Q: What does an optimally tuned hybrid (PBE-based, with a spin-orbit correction) give for weberite-type NbLa3O7 in Pnma?
A: The theoretical difference between the minimum direct gap and the fundamental gap with the optimally tuned hybrid functional is 0.00 eV.

Q: What does DFT (r2SCAN) give for hexagonal Ni3ScB2 in P6/mmm?
A: The formation energy per atom is -0.51 eV/atom.